| Crystal | Method | Remark | E$_m$(Cl_W–V_W) [eV] | Migration barrier of the Cl interstitial or interstitialcy [eV] |
|---|---|---|---|---|
| Cl diffusion in the W bulk | RPBE | the same calculation in r2SCAN missed its lab check | 2.60 | 0.09 |